formula  space group  system  functional  remark  result
MnCoPt3Ni3  Pmm2  periodic 1/1 multilayer  WC  doubtful: it includes the strain energy of another functional's geometry  formation energy from the elements -0.12 eV per atom
PbSi2Ge3  Imm2  -  PET-MAD-S 1.6 (machine-learned potential)  -  elastic-constant Debye temperature T_D 291.7 K